DFT results

amorphous phase of In-Ga-Zn-O with 5:1:6 cation stoichiometry, In atom (neighbours O at 2.09, 2.10, 2.13, 2.19 and 2.20 Å; nearest metal In at 3.00 Å), pristine, quenched model 1
functional: HSE06 ΔSCF on r2SCAN geometries
remark: not checked against measurements; a learned potential made the glass
In 3d core-level binding energy shift relative to the In average in the defect-free film: 0.18 eV

gaseous Ru(O2CH)2, name: bis(formato)ruthenium
functional: B2GP-PLYP-D3(BJ)//ωB97X-D3(BJ)
remark: not checked against measurements
vertical IE: 8.76 eV
IE_ad: 8.58 eV
EA_vert: 1.38 eV

the reaction SiHI2* → SiI2* + H* on Co/Si-terminated CoSi(100)
functional: RPBE//rev-vdW-DF2
remark: not checked against measurements
energy change of the surface reaction, each species adsorbed on its own: -0.06 eV

silicon-doped HfO₂ in the polar Pca2_1 phase, Si on 6.25% of cation sites, biaxially strained (-2%) (001) film, single Hf₃₀Si₂O₆₄ SQS, coherent polarization reversal, O-crossing path through Pbcm (cation planes traversed)
functional: HSE06 on r2SCAN+rVV10 geometries
computed energy gap (at the transition state): 5.69 eV

cubic NiAl in Pm-3m, no. 221, at stoichiometry
functional: r2SCAN + transition-state theory with r2SCAN vibrations
remark: this method missed its lab check on diffusion in compounds; a lower path may exist
Ea of the net-transport (non-tracer) diffusivity of Ni at 300 °C: 3.50 eV
log10 of the mass-transport (non-tracer) diffusion coefficient of Ni in cm²/s at 100 °C: -47.3
log10 of the mass-transport (non-tracer) diffusion coefficient of Ni in cm²/s at 300 °C: -30.8
log10 of the mass-transport (non-tracer) diffusion coefficient of Ni in cm²/s at 400 °C: -26.3
pre-exponential factor of the net-transport (not tracer) diffusion coefficient of Ni: 0.9 cm²/s
activation volume describing the pressure dependence of the net-transport, non-tracer diffusivity of Ni: 0.97 atomic volumes

bare, unpassivated NiSi(010) (space group No. 62, Pnma setting, b shortest), C atom (in CH3; bonded to 3 H, and to Si of the surface; one of 2 alike) of reacted InMe3 (split into CH3In (on Ni and Si) and 2 × CH3 (on Si)), θ = 0.89 nm⁻²
functional: RPBE ΔSCF on r2SCAN+rVV10 geometries
remark: its lab check passed, but had no case like this; the thin slab distorts; the surface is metastable, as it has a lower form; other products may be lower
Fermi-referenced C 1s XPS binding energy calibrated to a single measured peak: 283.64 eV

6-atom Au cluster on Ru(0001), with a full layer of H in fcc hollows, putative global minimum, unreacted with the surface
functional: PBEsol
remark: the same calculation in r2SCAN+rVV10 missed its lab check; a larger cell may hold a lower, longer shape; rests on an intact structure that is metastable against reacting with the surface
Eb = [n E_adatom/slab − E_cluster/slab − (n − 1) E_slab]/n: 0.66 eV
detachment energy of one atom to an isolated adatom: 0.79 eV
energy per atom relative to the bulk metal: 0.80 eV
average energy per atom needed to remove all atoms of the cluster from the surface to vacuum as free atoms: 2.93 eV
fragmentation energy into adsorbed clusters of 4 and 2 atoms: 1.23 eV
fragmentation energy into adsorbed clusters of 3 and 3 atoms: 0.66 eV

borophosphosilicate glass with three B and two P to 14 Si (modelled as Si28B6P4O75), reaction P-O + NH3 → P-NH2 + H-O of one molecule with one P-O bond, at one 1.57 Å bond picked as typical, with the attacked P bonded to 4 O, and the leaving O to 1 P and 1 Si at an angle of 138° to the bond
functional: r2SCAN on r2SCAN+rVV10 geometries
remark: the same calculation in r2SCAN+rVV10 missed its lab check on reaction energies; the glass is a bond-switching model
net reaction energy E_rxn (reference: molecule in vacuum and empty glass matrix, negative values favorable): 0.55 eV

reaction 5/8 WSi2(s) + WBr5(g) → 13/8 W(s) + 5/4 SiBr4(g)
functional: optB88-vdW//rev-vdW-DF2
remark: this method missed its lab check, putting depositions too far uphill
reaction energy without zero-point or thermal corrections: -1.98 eV
Gibbs free energy of reaction at 200 °C and 1 bar partial pressure of each gas: -2.07 eV
Gibbs free energy of reaction at 300 °C and 1 bar partial pressure of each gas: -2.09 eV
Gibbs free energy of reaction at 400 °C and 1 bar partial pressure of each gas: -2.11 eV

zinc-blende SiC (3C, F-43m) containing 7.6×10²⁰ Te atoms/cm³ in place of 1.56% of the C atoms, periodic dopants in charge state q = 0, undoped lattice parameters from r2SCAN, w/o SOC
functional: TASK on r2SCAN geometries
remark: not checked against measurements
ratio of free-electron concentration to dopant concentration: 2

Si₃N₄ in the amorphous state, reaction Si-N + HCl → Si-Cl + H-N of one molecule with one Si-N bond, attack on Si bonded to 4 N, cleaving one typical 1.68 Å bond to N that links 3 Si, at 126° and 137° to that bond
functional: PBE0-D3(BJ) on r2SCAN+rVV10 geometries
remark: the same calculation in r2SCAN+rVV10 missed its lab check on reaction energies; a learned potential made the glass; other bonds change too; the molecule splits at another bond first; the attacked bond doesn't fully break
net reaction energy E_rxn (reference: molecule in vacuum and empty glass matrix, negative values favorable): 3.11 eV

manganese–lead neutral-atom pair in isolation, lowest electronic state found, relative to the separated-atom limit
functional: scalar-relativistic LDA
remark: not checked against measurements; lacks spin-orbit coupling, which matters here
interatomic potential at 1.6 Å: 13.24 eV
interatomic potential at 1.8 Å: 3.988 eV
interatomic potential at 2 Å: -0.182 eV
interatomic potential at 2.2 Å: -1.893 eV
interatomic potential at 2.4 Å: -2.448 eV

CH₃C(CH)N* → CH₃CN* + CH* on W(110)
functional: harmonic transition-state theory on RPBE//rev-vdW-DF2
log10 of the forward rate constant in s⁻¹ at 200 °C: 6.3
log10 of the forward rate constant in s⁻¹ at 300 °C: 7.6
log10 of the forward rate constant in s⁻¹ at 400 °C: 8.4
log10 kb (s⁻¹ per site, unit coverages) at 300 °C: -2.1

In₂O₃ in the amorphous state, In atom (neighbours O at 2.08, 2.11, 2.11, 2.15 and 2.21 Å; nearest metal In at 3.12 Å; 2.4 Å from the defect) at interstitial H (charge +1; as a hydroxyl; nearest metals In at 2.4 Å, In at 2.4 Å, In at 2.8 Å, In at 2.9 Å and In at 3.3 Å)
functional: LAK on r2SCAN geometries
remark: such values missed their lab check, which had only other elements; a learned potential made the glass
indium-115 quadrupolar coupling C_Q: 269 MHz
asymmetry parameter η of the electric field gradient tensor: 0.54

an isolated pair of neutral Li and Cl atoms, lowest electronic state found, positive if the Cl end is positive
functional: scalar-relativistic r2SCAN
μ at 1.2 Å separation: -4.22 D
μ at 1.3 Å separation: -4.43 D
μ at 1.4 Å separation: -4.70 D
μ at 1.5 Å separation: -5.02 D

H₂ on CH₂CHCH₂/Mo(110) at a precoverage of 2.7 CH₂CHCH₂/nm², surface cell area 1.12 nm²
functional: optB88-vdW//rev-vdW-DF2
remark: the same calculation in rev-vdW-DF2 missed its lab check on clean surfaces
Ead (negative = bound): -0.35 eV

electron-impact dissociative attachment of PbOCl₂ gas forming PbOCl and Cl⁻
functional: CCSD(T)//ωB97X-D3(BJ)
remark: not checked against measurements
thermochemical threshold Eth(0 K): -1.78 eV

Ir(111) surface with a 1/4 ML (2×2) oxygen overlayer in fcc hollow sites, I atom (bonded to 3 Ir of the surface) of reacted SiH2I2 (split into HISi (on Ir and O), OH (with O from the slab, with no bond to the surface) and I (on Ir)), θ = 0.98 nm⁻²
functional: RPBE ΔSCF on r2SCAN+rVV10 geometries
remark: not checked against measurements; other products may be lower
ΔEB(I 3d5/2) relative to Si-bonded I in SiH₂I₂ gas with the surface's pre-adsorption work function added: -1.66 eV

gas-phase reaction Ru(cymene)(chd) → Ru(cymene) + chd, chd: 1,3-cyclohexadiene, cymene: p-cymene
functional: r2SCAN-D4//PBE0-D3(BJ)
remark: not checked against measurements
reaction enthalpy ΔrH at T = 298 K: 366.6 kJ/mol

3C-SiC (F-43m) with Sb on 3.7% of the Si sites (1.8×10²¹ cm⁻³), periodic array of neutral dopants, at the undoped r2SCAN lattice, no spin-orbit coupling
functional: LAK on r2SCAN geometries
remark: the same calculation in HSE06 missed its lab check
height of the Fermi level above the valence band top: 2.741 eV
electron optical mass: 0.387 m_0
unscreened free-carrier plasma energy: 2.53 eV

Ga-substituted wurtzite Al₀.₇₅Sc₀.₂₅N (16.7% cation-site substitution), (0001) film, +2% biaxial strain, one Al₂₈Sc₁₂Ga₈N₄₈ SQS
functional: PBEsol
remark: not checked against measurements
static k value perpendicular to the c-axis at fixed strain: 10.26
static dielectric tensor component ε33 at fixed strain: 14.27

amorphous InGaZnO₄ quenched at 270 K/ps, O atom (neighbours Zn at 2.00 Å (which has 4 O), In at 2.10 Å (6 O), In at 2.22 Å (6 O), In at 2.22 Å (6 O)), pristine, quenched model 6
functional: LAK ΔSCF on r2SCAN geometries
remark: not checked against measurements; a learned potential made the glass
O 1s core-level binding energy shift relative to the O average in the defect-free film: -0.36 eV

rhombohedral MgIr₃Si₇ in R-3c, no. 167, DFT-r2SCAN optimised crystal structure
functional: PBEsol + Boltzmann transport with a constant mean free path
remark: the same calculation in r2SCAN missed its lab check
apparent charge-carrier density from the modulus of the mean Hall constant at 295 K: 0.837 ×10²² cm⁻³
Hall mobility at 295 K divided by the mean free path in nm: 2.79 cm²/Vs

cubic Al₃Sc in Pm-3m, no. 221, substitutional argon on the scandium site
functional: r2SCAN + defect scattering theory
remark: not checked against measurements
residual resistivity per atomic percent in the dilute limit: 9.39 μΩ cm per at.%

cubic Ag in Fm-3m, no. 225, (110)-oriented surface, no reconstruction
functional: RPBE on rescaled PBEsol geometries
remark: not checked against measurements
γ_surf: 0.66 J/m2
measured: Ag (Fm-3m): mean surface energy = 1.1 J/m² (at the melting point)

amorphous HfO₂ surface with OH at an areal density of 6.7 nm⁻², Cl atom (bonded to Ta; accepting an H bond from O; one of 3 alike) of intact adsorbed TaCl5, θ = 0.84 nm⁻²
functional: HSE06 ΔSCF on r2SCAN+rVV10 geometries
remark: its lab check passed, but had no case like this; one small patch, and a learned potential made the glass; a bond of the surface opens
Cl 2p3/2 XPS binding energy referred to the vacuum level of the surface before adsorption and calibrated to a single measured peak: 203.04 eV

germanium–rhodium neutral-atom pair in isolation, most stable electronic state found within the spin-unrestricted approach
functional: scalar-relativistic CCSD(T)
remark: unlike r2SCAN's
N↑ − N↓ at 1 Å separation: 1

reaction 2 NH* → NH2* + N* on Mo/N-terminated β-Mo2N(001)
functional: harmonic transition-state theory on r2SCAN+rVV10//rev-vdW-DF2
remark: the same calculation in rev-vdW-DF2 missed its lab check on barriers; a much lower path may exist
200 °C forward rate constant per site at unit coverages, log10(k/s⁻¹): -7.8
300 °C forward rate constant per site at unit coverages, log10(k/s⁻¹): -4.2
400 °C forward rate constant per site at unit coverages, log10(k/s⁻¹): -1.7
log10 kb (s⁻¹ per site, unit coverages) at 300 °C: -3.1

arsenic-substituted Al₀.₇₅Sc₀.₂₅N in the wurtzite structure at an anion-site concentration of 2.08%, zero external stress, random alloy modelled by one Al₃₆Sc₁₂N₄₇As SQS, no domain walls
functional: r2SCAN
remark: not checked against measurements
e33: 2.09 C/m2
e31: -0.65 C/m2
e15: -0.24 C/m2
e31,eff of a substrate-clamped thin film: -1.65 C/m2

Si₀.₅Ge₀.₅(100)-(2×1) with the dangling bond of each dimer atom saturated by one H, PH3 adsorbed, 1.22 nm² supercell
functional: r2SCAN+rVV10
remark: not checked against measurements; one random arrangement of the alloy
E_ads of the molecule (negative = bound): -0.23 eV

In-Ga-O in the amorphous phase (In:Ga at. ratio 1:5), Ga atom (bonded to 4 O at 1.82 to 1.88 Å) (the 3rd highest in coupling of 3 such), pristine, quenched model 1
functional: HSE06 on r2SCAN geometries
remark: such values missed their lab check; a learned potential made the glass
⁷¹Ga quadrupolar coupling constant C_Q: -20.9 MHz

In-Zn-O in the amorphous phase (In:Zn at. ratio 1:1), Zn atom (bonded to 4 O; 3.99 Å from the defect) at interstitial H (charge -1; as a hydroxyl; nearest metals Zn at 2.4 Å, Zn at 2.6 Å, Zn at 2.7 Å, Zn at 2.7 Å and Zn at 2.9 Å)
functional: LAK on r2SCAN geometries
remark: such values missed their lab check; a learned potential made the glass; it may ionize in a larger cell; metals trap two of the electrons, and in HSE06 such forms are almost never as stable as charge +1; includes a lasting rearrangement of the glass
⁶⁷Zn NMR quadrupolar coupling parameter C_Q: 14.8 MHz